First-principles data

| formula | space group | method | result |
|---|---|---|---|
| In12Cd12CaNa4 | I-43m | DFT (r2SCAN) | density 6.79 g cm⁻³; crystal binding energy relative to isolated atoms 1.79 eV atom⁻¹; N(EF) 0.34 per eV per atom |
| IrSi2 | Cmce | rev-vdW-DF2 | density 9.23 g cm⁻³; formation energy with respect to competing phases 43 meV atom⁻¹; N(EF) 0.21 per eV per atom |